{"compound": "Ac2CuFeO6", "space_group": "R-3", "method": "r2SCAN+U", "ΔH_f [eV/atom]": -2.62}